Simulation summary

Calculations on Ni3Sb2Te2 (space group C2/m) with DFT (r2SCAN) yield a first-neighbor distance r(Ni–Te) of 2.55 Å and a first-neighbor distance r(Ni–Sb) of 2.60 Å.
With DFT (r2SCAN), we obtain for Fe2GaAl (space group P4/mmm) a dNN(Al–Al) of 2.62 Å, a dNN(Fe–Fe) of 2.62 Å and a dNN(Ga–Ga) of 2.62 Å.
Calculations on Y3Mg3PdCu2 (space group P-62m) with DFT (r2SCAN) yield a first-neighbor distance r(Mg–Pd) of 2.71 Å, a first-neighbor distance r(Mg–Cu) of 2.87 Å and a first-neighbor distance r(Y–Cu) of 3.02 Å.
With DFT (r2SCAN), we obtain for Ca6AlSi2 (space group Immm) a dNN(Si–Si) of 2.42 Å, a first-neighbor distance r(Ca–Si) of 2.99 Å, a first-neighbor distance r(Al–Si) of 3.23 Å and a first-neighbor distance r(Ca–Al) of 3.28 Å.